DFT results

Q: What does revPBE0 give for GaN (#194) (remark: doubtful: it includes the strain energy of another functional's geometry)?
A: The total energy per atom referenced to the wurtzite (B4) structure is 647.5 meV per atom.